Compound  Space group  Functional  Result
RhCu  P4/nmm, #129  r2SCAN  ⟨q_Bader⟩(Rh) -0.09 e; ⟨q_Bader⟩(Cu) 0.09 e
Mn2Ru3Ga  Cmmm, #65  r2SCAN  mean Bader basin volume V_Bader of Mn 10.0 Å³; mean Bader basin volume V_Bader of Ru 16.4 Å³; mean Bader basin volume V_Bader of Ga 11.1 Å³
LaGaGe2O7  P21/c, #14  r2SCAN  lanthanum electric field gradient (V_zz) 3.35 ×10²¹ V/m²; La quadrupolar asymmetry parameter η_Q 0.57; size of the La NMR quadrupolar coupling C_Q 16.7 MHz; position of the highest-frequency peak in the lanthanum NQR spectrum 3.45 MHz; gallium electric field gradient (V_zz) -4.48 ×10²¹ V/m²; Ga quadrupolar asymmetry parameter η_Q 0.84
LiCo(SeO4)2  C2/m, #12  HSE06  theoretical minimum vertical gap between the valence and conduction bands 2.54 eV